Calculated properties

NbNiRhGa (I-4m2)
functional: DFT-r2SCAN
size of the Ni NMR quadrupolar coupling CQ: 15.4 MHz
highest-frequency Ni NQR line: 7.72 MHz
principal component of the electric field gradient at the rhodium site: -2.87 ×10²¹ V/m²
quadrupole asymmetry parameter for rhodium: 0.00
principal component of the electric field gradient at the gallium site: 4.97 ×10²¹ V/m²
quadrupole asymmetry parameter for gallium: 0.00

Y6IrO12 (R-3, no. 148)
functional: DFT-r2SCAN
average iridium spin moment with its induced spin polarisation included: 3 μ_B

Fe3Co4 (I4/mmm, no. 139)
functional: DFT-r2SCAN
volume scaling exponent of the magnetic moment: 0.42
K: 199 GPa

K2InSn2Cl7 (Imm2, no. 44)
functional: r²SCAN+rVV10
size of the In NMR quadrupolar coupling CQ: 21.3 MHz
highest-frequency In NQR line: 3.43 MHz
principal component of the electric field gradient at the tin site: -13.9 ×10²¹ V/m²
quadrupole asymmetry parameter for tin: 0.06

TmCoGa5 (P4/mmm, no. 123)
functional: DFT-r2SCAN
reflectance trough wavelength: 620 nm
reflectivity at the bottom of the spectral dip: 51 %

ameghinite (NaB3O3(OH)4)
functional: DFT-HSE06
theoretical min. direct gap: 7.42 eV
theoretical SOC-corrected band gap: 7.39 eV

PuZrF6 (R-3m, no. 166)
functional: r²SCAN+U
principal component of the electric field gradient at the zirconium site: 0.88 ×10²¹ V/m²
quadrupole asymmetry parameter for zirconium: 0.00
size of the Zr NMR quadrupolar coupling CQ: 3.76 MHz
highest-frequency Zr NQR line: 1.13 MHz
principal component of the electric field gradient at the fluorine site: 4.01 ×10²¹ V/m²
quadrupole asymmetry parameter for fluorine: 0.03

Rb2HgF4 (I4/mmm, no. 139)
functional: DFT-r2SCAN
principal component of the electric field gradient at the rubidium site: -3.08 ×10²¹ V/m²
quadrupole asymmetry parameter for rubidium: 0.00
size of the Rb NMR quadrupolar coupling CQ: 9.96 MHz
highest-frequency Rb NQR line: 4.98 MHz

K5OCl (C2/c, no. 15)
functional: r²SCAN+rVV10
E_f: -1.10 eV per atom

Sc4Ga3Si (Pmm2, no. 25)
functional: DFT-r2SCAN
bulk modulus K: 89 GPa

Tl2IrBr2F4 (C2/m, no. 12)
functional: r²SCAN+rVV10 shifted to the HSE06 gap
refractive index n (λ → ∞): 2.13
clamped-ion dielectric permittivity ε(∞): 4.55
refractive index at 589 nm: 2.11
long-wavelength birefringence: 0.270
birefringence Δn at 589 nm: 0.309
energy at which direct absorption first reaches 1 per micrometre: 1.69 eV

FePO4·2H2O (P21/c, no. 14)
functional: r²SCAN+U
principal component of the electric field gradient at the iron site: -1.38 ×10²¹ V/m²
quadrupole asymmetry parameter for iron: 0.36
principal component of the electric field gradient at the phosphorus site: -0.33 ×10²¹ V/m²
quadrupole asymmetry parameter for phosphorus: 0.80

Ba3Ce2(CO3)5F2 (C2/m, no. 12)
functional: r²SCAN+U
11 component of the elastic stiffness tensor in Voigt notation: 154 GPa
12 component of the elastic stiffness tensor in Voigt notation: 41.9 GPa
13 component of the elastic stiffness tensor in Voigt notation: 46.4 GPa
22 component of the elastic stiffness tensor in Voigt notation: 149 GPa
23 component of the elastic stiffness tensor in Voigt notation: 51.1 GPa
33 component of the elastic stiffness tensor in Voigt notation: 98.8 GPa

NaGaSi2O6 (C2/c)
functional: DFT-r2SCAN
Pugh ratio (K/G): 1.74
speed of sound (longitudinal): 7.67 km/s
transverse elastic wave velocity vt: 4.38 km/s
Debye velocity: 4.87 km/s
θD: 663 K
theoretical minimum κL: 1.9 W/(m·K)

GdZr2F11 (Ibam)
functional: DFT-r2SCAN
total magnetic moment per atom: 0.50 μ_B/atom

BeInPO4 (Pna21, no. 33)
functional: DFT-r2SCAN
electron mass parallel to the c-axis: 0.63 mₑ
electron effective mass along b: 0.92 mₑ
effective mass of electrons along the crystallographic a axis: 1.5 mₑ

Y6SnP2Se3 (C2/m, no. 12)
functional: DFT-r2SCAN
bare intraband plasma frequency ħω_p: 3.70 eV
minimum unscreened ħω_p over polarizations: 3.21 eV
lowest plasmon energy: 16.22 eV
fraction of incident sunlight absorbed by an opaque specimen: 62 %
daylight transmittance of a 10 nm film: 53 %
width of the hyperbolic region: 0.00 eV

BaAcAsTe (R3m, no. 160)
functional: r²SCAN+rVV10
minimum Ac–As interatomic distance: 3.15 Å
minimum Ba–As interatomic distance: 3.36 Å
minimum Ac–Te interatomic distance: 3.43 Å

Rb2MgSnTe4 (I-42m)
functional: r²SCAN+rVV10
formation energy relative to the convex hull: 0.0 meV per atom
cohesive energy (E_coh): 3.05 eV per atom
mass density: 4.79 g/cm^3
formation energy E_f calculated with spin–orbit coupling (SOC): -0.921 eV per atom

AgZn2Ga4 (P1, no. 1)
functional: DFT-r2SCAN
NN Zn–Zn separation: 2.46 Å
minimum Zn–Ga interatomic distance: 2.52 Å
minimum Ag–Ga interatomic distance: 2.68 Å

AuSO4 (P-1, no. 2)
functional: r²SCAN+rVV10
effective mass of electrons: 6.30 mₑ

KAuH2 (Pnma)
functional: DFT-r2SCAN
m*h,a: 3.5 mₑ
effective hole mass parallel to b: 4.8 mₑ
c-axis hole effective mass: 12 mₑ

Ba2TiSe4 (P21/m, no. 11)
functional: DFT-HSE06
theoretical bandgap: 2.70 eV

MoNi2Pt2 (C2/m)
functional: DFT-r2SCAN
NN Ni–Ni separation: 2.59 Å
minimum Mo–Ni interatomic distance: 2.60 Å
minimum Ni–Pt interatomic distance: 2.60 Å